{"compound": "beta-gallia", "space_group": "C2/m", "system": "substitutional S impurity at the O site (SO), charge +3, spin 1/2, on the O site with 3 Ga at a mean 1.91 Å, about C1 symmetry, nucleus: Ga with 5 O at 1.88 to 2.03 Å, 2.92 Å from the atom with the most spin", "method": "hybrid DFT (HSE06)", "remark": "this charge is never the stable one; the isotropic part lacks core polarization", "gallium-69 hyperfine parameter along the principal axis of weakest coupling [MHz]": -17.5, "⁶⁹Ga A-tensor eigenvalue of intermediate magnitude [MHz]": -20.6, "gallium-69 hyperfine parameter along the principal axis of strongest coupling [MHz]": -20.8}
{"compound": "wurtzite gallium(III) nitride", "space_group": "P63mc", "system": "defect pair of a substitutional Mn impurity at the Ga site and a substitutional As impurity at the N site (MnGa–AsN), charge +1, spin 3/2, about Cs symmetry, nucleus: Ga with 4 N at 1.93 to 1.95 Å, 3.29 Å from the atom with the most spin, mean of 2 alike", "method": "hybrid DFT (HSE06)", "remark": "the isotropic part lacks core polarization", "gallium-69 hyperfine parameter along the principal axis of weakest coupling [MHz]": 19.3, "⁶⁹Ga A-tensor eigenvalue of intermediate magnitude [MHz]": 19.9, "gallium-69 hyperfine parameter along the principal axis of strongest coupling [MHz]": 24.3}